Computed values

At the r²SCAN+rVV10 level, Ge(100)-(2×1), with one Cl on each dimer atom, after replacing 3.1 Cl per nm² by F (1.28 nm² cell) (remark: from a provisional projection) shows a mean F-Ge ICOHP for added F bonded to 1 Ge of -7.05 eV and a mean fluorine–germanium bond order (ICOBI) for added fluorine bound to 1 Ge of 0.70.